DFT results

a (011)-oriented MnP-type CoP surface was studied in r²SCAN, where its work function equals 5.23 eV. yttrium chromium titanium fluoride (YCr8Ti7F48) [P-1, No. 2] was studied in r2SCAN+U (remark: the magnetic order is undecided), where its max. atomic moment equals 2.43 μB and its volume magnetization μ_0M equals 0.43 T. MgCdSeS [P3m1, No. 156] was studied in HSE06, where its theoretical bandgap energy equals 2.39 eV. The (0001) face of niobium vanadium sulfide (Nb4VS8) [P6_3/mmc, No. 194] was studied in r²SCAN, where its hydrogen adsorption energy calculated with the r²SCAN functional equals -0.06 eV, its E_ads of OH (r2SCAN) equals -1.455 eV and its r2SCAN adsorption energy of H relative to that of OH equals 1.39 eV. Sc4Si2N [Pbam, No. 55] was studied in r²SCAN, where its theoretical bandgap energy equals 0.00 eV. CaF2-type PtAl2 was studied in r²SCAN, where its modulus of rigidity equals 45 GPa and its Young's modulus equals 123 GPa. Within the study of a defect in HSE06 (with r2SCAN's lattice and size correction), a substitutional lanthanum impurity at the barium site (La_Ba) in barium titanium oxide (Ba2Ti3O8) [C2/m, No. 12] is found to have a HSE06 donor charge transition level below the conduction band minimum of 0.82 eV and an ionisation energy of the defect's deepest level with respect to the nearer band edge (HSE06) of 0.94 eV. Within r²SCAN, intermetallic Li4Ag4Au [I4/mmm, No. 139] is found to have a density of 7.76 g/cc, an E_compound − E_competing phases of 17 meV atom⁻¹, a cohesive energy E_c of 2.59 eV per atom and a DOS(E_F) of 0.26 per eV per atom. terbium selenide (Tb3Se2) [R-3m, No. 166] was studied in r2SCAN+rVV10 (remark: 4f moments left out), where its max. atomic moment equals 0.18 μB, its volume magnetization μ_0M equals 0.09 T and its modulus of the electron spin polarization P(E_F) equals 34 %. LuRhO3 perovskite was studied in HSE06, where its theoretical bandgap energy equals 2.78 eV. Measurements on it find a band gap of 2.2 eV (perovskite, approximate value). Within r2SCAN+U ΔSCF, scaled to measurement, Gd2Si2O7 [P2_1/c, No. 14] is found to have an estimated lowest 4f→5d absorption energy of Ce³⁺ of 3.46 eV. Within r²SCAN, Cu2MgGeTe4 [I-42m, No. 121] is found to have a net magnetic moment μ of 0.00 μB per atom. Sr3GaP3 [Cmce] was studied in HSE06, where its theoretical direct gap E_g^dir equals 1.38 eV. Within r²SCAN, beryllium titanium sulfide (Be15TiS16) [I-43m, No. 217] is found to have a V/N of 15.0 A^3/atom. Within r²SCAN, tantalum nickel germanide (Ta6Ni16Ge7) [Fm-3m, No. 225] is found to have an average energy of a set of vacancies of 1.02 eV. Within r²SCAN, hydrogen in an interstitial position (H_i) in intermetallic MgCuGa [Amm2, No. 38] is found to have a binding energy of a single interstitial H atom of -0.23 eV, an effective volume of one added hydrogen atom of 3.4 Å^3 and a M_tot(host cell + one H atom) − M_tot(host cell) of 0.00 μB.